Simulation summary

## reaction Ir(cod)(Cp)* → Ir(Cp)* + cod* on Ir(111) precovered with 7.4 O per nm², 1.61 nm² cell, cod: 1,5-cyclooctadiene
r²SCAN+rVV10//rev-vdW-DF2 results
remark: the same calculation in rev-vdW-DF2 missed its lab check on clean surfaces' barriers; DFT didn't follow the whole path
activation barrier from the adsorbed reactant: 1.57 eV

## F-precovered Ru(0001) (11.8 × 10¹⁴ F cm⁻²): H2* → 2 H*, 1.02 nm² cell
r²SCAN+rVV10//rev-vdW-DF2 results
remark: the same calculation in rev-vdW-DF2 missed its lab check on clean surfaces' barriers
activation barrier from the adsorbed reactant: 0.35 eV
reverse activation barrier from the separately adsorbed products: 0.22 eV
energy of the transition state relative to the gas-phase reactant: 0.30 eV

## the reaction SiHF2* → SiHF* + F* on Rh(100)
RPBE//rev-vdW-DF2 results
remark: only an estimate, as no saddle converged; a reactant or product has no intact minimum; further bonds break past the saddle
activation barrier from the adsorbed reactant: 0.15 eV

## the reaction CH3OH* → CH3O* + H* on Mo(110) precovered with 12.5 CO per nm², 1.12 nm² cell
optB88-vdW//rev-vdW-DF2 results
remark: the same calculation in rev-vdW-DF2 missed its lab check on clean surfaces' barriers
activation barrier from the adsorbed reactant: 0.64 eV
reverse activation barrier from the separately adsorbed products: 1.46 eV
energy of the transition state less that on the clean surface, both relative to the gas: 0.81 eV

## reaction Ru(tmm)(CO)2* → Ru(CO)2* + tmm* on Al/Ru-terminated RuAl(110), tmm: trimethylenemethane
rev-vdW-DF2 results
remark: this method missed its lab check
activation barrier from the adsorbed reactant: 0.56 eV